First-principles data

At the r2SCAN+D4 level, a sheet of BeCl2 [P-3m1] (1 layer) shows a cleavage energy of 0.17 J/m2.
At the optB88-vdW level, a two-dimensional (2D) nanosheet of graphite (C) [No. 194] (3 layers) (remark: doubtful) shows a cleavage energy of 0.51 J/m2.